Simulation summary

* Ta₀.₅₉Al₀.₄₁O₂.₀₉ glass: r2SCAN+rVV10 (remark: a learned potential made the glass; this method failed its lab check; its conductivities tend to be low) Allen-Feldman thermal conductivity (600 K) 0.877 W/(m K)
* zirconium silicon oxynitride glass (Zr₀.₇₆Si₀.₂₄O₁.₁₇₂N₀.₅₅₂): r2SCAN+rVV10 (remark: a learned potential made the glass; this method failed its lab check; its conductivities tend to be low) Allen-Feldman thermal conductivity (100 K) 0.457 W/(m K), Allen-Feldman thermal conductivity (150 K) 0.648 W/(m K), Allen-Feldman thermal conductivity (200 K) 0.785 W/(m K), Allen-Feldman thermal conductivity (250 K) 0.883 W/(m K), Allen-Feldman thermal conductivity (400 K) 1.04 W/(m K), Allen-Feldman thermal conductivity (500 K) 1.09 W/(m K)
* hafnium silicon oxynitride glass (Hf₀.₅₇Si₀.₄₃O₁.₆₆N₀.₂₂₆): r2SCAN+rVV10 (remark: a learned potential made the glass; this method failed its lab check; its conductivities tend to be low) Allen-Feldman thermal conductivity (600 K) 0.809 W/(m K)
* amorphous Si60Y40 oxide: r2SCAN+rVV10 (remark: a learned potential made the glass; this method failed its lab check; its conductivities tend to be low) Allen-Feldman thermal conductivity (600 K) 0.859 W/(m K)
* Si₀.₈₄Ca₀.₀₉B₀.₀₇O₁.₈₈ glass: r2SCAN+rVV10 (remark: a learned potential made the glass; this method failed its lab check; its conductivities tend to be low) Allen-Feldman thermal conductivity (100 K) 0.452 W/(m K), Allen-Feldman thermal conductivity (150 K) 0.625 W/(m K), Allen-Feldman thermal conductivity (200 K) 0.746 W/(m K), Allen-Feldman thermal conductivity (250 K) 0.833 W/(m K), Allen-Feldman thermal conductivity (400 K) 0.990 W/(m K), Allen-Feldman thermal conductivity (500 K) 1.05 W/(m K)
* Se-Ge-Sb-Te glass (22.2 at.% Ge, 22.2 at.% Sb and 11.1 at.% Te, balance Se): r2SCAN+rVV10 (remark: a learned potential made the glass; this method failed its lab check; its conductivities tend to be low) Allen-Feldman thermal conductivity (100 K) 0.133 W/(m K), Allen-Feldman thermal conductivity (150 K) 0.139 W/(m K), Allen-Feldman thermal conductivity (200 K) 0.142 W/(m K), Allen-Feldman thermal conductivity (250 K) 0.144 W/(m K), Allen-Feldman thermal conductivity (400 K) 0.145 W/(m K), Allen-Feldman thermal conductivity (500 K) 0.146 W/(m K)
* Hf₀.₅₆Al₀.₄₄O₁.₇₈ glass: r2SCAN+rVV10 (remark: a learned potential made the glass; this method failed its lab check; its conductivities tend to be low) Allen-Feldman thermal conductivity (100 K) 0.379 W/(m K), Allen-Feldman thermal conductivity (150 K) 0.562 W/(m K), Allen-Feldman thermal conductivity (200 K) 0.709 W/(m K), Allen-Feldman thermal conductivity (250 K) 0.821 W/(m K), Allen-Feldman thermal conductivity (400 K) 1.01 W/(m K), Allen-Feldman thermal conductivity (500 K) 1.07 W/(m K)
* In₀.₇₄W₀.₁₈Zn₀.₀₈O₁.₇₃ glass: r2SCAN+rVV10 (remark: a learned potential made the glass; this method failed its lab check; its conductivities tend to be low) Allen-Feldman thermal conductivity (100 K) 0.413 W/(m K), Allen-Feldman thermal conductivity (150 K) 0.534 W/(m K), Allen-Feldman thermal conductivity (200 K) 0.616 W/(m K), Allen-Feldman thermal conductivity (250 K) 0.673 W/(m K), Allen-Feldman thermal conductivity (400 K) 0.761 W/(m K), Allen-Feldman thermal conductivity (500 K) 0.787 W/(m K)
* Al₀.₅₅Si₀.₂₆B₀.₁₉O₁.₆₃ glass: r2SCAN+rVV10 (remark: a learned potential made the glass; this method failed its lab check; its conductivities tend to be low) Allen-Feldman thermal conductivity (600 K) 1.23 W/(m K)
* Al₀.₅₃Hf₀.₄₇O₁.₇₃ glass: r2SCAN+rVV10 (remark: a learned potential made the glass; this method failed its lab check; its conductivities tend to be low) Allen-Feldman thermal conductivity (100 K) 0.382 W/(m K), Allen-Feldman thermal conductivity (150 K) 0.567 W/(m K), Allen-Feldman thermal conductivity (200 K) 0.716 W/(m K), Allen-Feldman thermal conductivity (250 K) 0.829 W/(m K), Allen-Feldman thermal conductivity (400 K) 1.02 W/(m K), Allen-Feldman thermal conductivity (500 K) 1.08 W/(m K)
* S₀.₇₁As₀.₂₉ glass: r2SCAN+rVV10 (remark: a learned potential made the glass; this method failed its lab check; its conductivities tend to be low) Allen-Feldman thermal conductivity (100 K) 0.149 W/(m K), Allen-Feldman thermal conductivity (150 K) 0.162 W/(m K), Allen-Feldman thermal conductivity (200 K) 0.169 W/(m K), Allen-Feldman thermal conductivity (250 K) 0.172 W/(m K), Allen-Feldman thermal conductivity (400 K) 0.176 W/(m K), Allen-Feldman thermal conductivity (500 K) 0.177 W/(m K)
* amorphous Hf32La30Si22Al16 oxide: r2SCAN+rVV10 (remark: a learned potential made the glass; this method failed its lab check; its conductivities tend to be low) Allen-Feldman thermal conductivity (100 K) 0.349 W/(m K), Allen-Feldman thermal conductivity (150 K) 0.475 W/(m K), Allen-Feldman thermal conductivity (200 K) 0.567 W/(m K), Allen-Feldman thermal conductivity (250 K) 0.633 W/(m K), Allen-Feldman thermal conductivity (400 K) 0.739 W/(m K), Allen-Feldman thermal conductivity (500 K) 0.772 W/(m K)
* Zn₀.₅Hf₀.₂₅Mg₀.₂₅O₁.₂₅ glass: r2SCAN+rVV10 (remark: a learned potential made the glass; this method failed its lab check; its conductivities tend to be low) Allen-Feldman thermal conductivity (600 K) 0.913 W/(m K)
* amorphous Sb27Ge5S50Se18: r2SCAN+rVV10 (remark: a learned potential made the glass; this method failed its lab check; its conductivities tend to be low) Allen-Feldman thermal conductivity (100 K) 0.151 W/(m K), Allen-Feldman thermal conductivity (150 K) 0.163 W/(m K), Allen-Feldman thermal conductivity (200 K) 0.168 W/(m K), Allen-Feldman thermal conductivity (250 K) 0.171 W/(m K), Allen-Feldman thermal conductivity (400 K) 0.175 W/(m K), Allen-Feldman thermal conductivity (500 K) 0.176 W/(m K)
* glassy zirconium hafnium scandium tantalum oxide (Hf/(Zr+Hf+Sc+Ta) = 0.15, Sc/(Zr+Hf+Sc+Ta) = 0.14, Ta/(Zr+Hf+Sc+Ta) = 0.13): r2SCAN+rVV10 (remark: a learned potential made the glass; this method failed its lab check; its conductivities tend to be low) Allen-Feldman thermal conductivity (100 K) 0.460 W/(m K), Allen-Feldman thermal conductivity (150 K) 0.658 W/(m K), Allen-Feldman thermal conductivity (200 K) 0.802 W/(m K), Allen-Feldman thermal conductivity (250 K) 0.903 W/(m K), Allen-Feldman thermal conductivity (400 K) 1.06 W/(m K), Allen-Feldman thermal conductivity (500 K) 1.11 W/(m K)
* silicon-nitrogen-hydrogen glass (67 at.% Si, 23 at.% N and 10 at.% H, mass density 2.348 g cm⁻³): r2SCAN+rVV10 (remark: a learned potential made the glass; this method failed its lab check; its conductivities tend to be low) Allen-Feldman thermal conductivity (600 K) 0.815 W/(m K)
* La₀.₃₂Lu₀.₃Al₀.₂Hf₀.₁₈O₁.₅₉ glass: r2SCAN+rVV10 (remark: a learned potential made the glass; this method failed its lab check; its conductivities tend to be low) Allen-Feldman thermal conductivity (100 K) 0.383 W/(m K), Allen-Feldman thermal conductivity (150 K) 0.517 W/(m K), Allen-Feldman thermal conductivity (200 K) 0.613 W/(m K), Allen-Feldman thermal conductivity (250 K) 0.681 W/(m K), Allen-Feldman thermal conductivity (400 K) 0.784 W/(m K), Allen-Feldman thermal conductivity (500 K) 0.815 W/(m K)
* Si₀.₅₄Al₀.₄₆O₁.₇₇ glass: r2SCAN+rVV10 (remark: a learned potential made the glass; this method failed its lab check; its conductivities tend to be low) Allen-Feldman thermal conductivity (600 K) 1.22 W/(m K)
* Hf₀.₆₇Al₀.₂₇Zr₀.₀₆O₁.₈₆ glass: r2SCAN+rVV10 (remark: a learned potential made the glass; this method failed its lab check; its conductivities tend to be low) Allen-Feldman thermal conductivity (600 K) 1.06 W/(m K)
* Hf₀.₅₇Sc₀.₄₃O₁.₇₈ glass: r2SCAN+rVV10 (remark: a learned potential made the glass; this method failed its lab check; its conductivities tend to be low) Allen-Feldman thermal conductivity (600 K) 1.09 W/(m K)
* Hf₀.₃₁Zr₀.₂₄Mg₀.₂₃Al₀.₂₂O₁.₆₆ glass: r2SCAN+rVV10 (remark: a learned potential made the glass; this method failed its lab check; its conductivities tend to be low) Allen-Feldman thermal conductivity (600 K) 1.12 W/(m K)
* Te₀.₆₆Ge₀.₂₃Se₀.₁₁ glass: r2SCAN+rVV10 (remark: a learned potential made the glass; this method failed its lab check; its conductivities tend to be low) Allen-Feldman thermal conductivity (100 K) 0.119 W/(m K), Allen-Feldman thermal conductivity (150 K) 0.123 W/(m K), Allen-Feldman thermal conductivity (200 K) 0.125 W/(m K), Allen-Feldman thermal conductivity (250 K) 0.125 W/(m K), Allen-Feldman thermal conductivity (400 K) 0.126 W/(m K), Allen-Feldman thermal conductivity (500 K) 0.126 W/(m K)
* Si₀.₅Al₀.₃₆Ti₀.₁₄O₁.₈₂ glass: r2SCAN+rVV10 (remark: a learned potential made the glass; this method failed its lab check; its conductivities tend to be low) Allen-Feldman thermal conductivity (600 K) 1.21 W/(m K)
* Al₀.₆₁La₀.₂₇Nb₀.₁₂O₁.₆₂ glass: r2SCAN+rVV10 (remark: a learned potential made the glass; this method failed its lab check; its conductivities tend to be low) Allen-Feldman thermal conductivity (600 K) 1.11 W/(m K)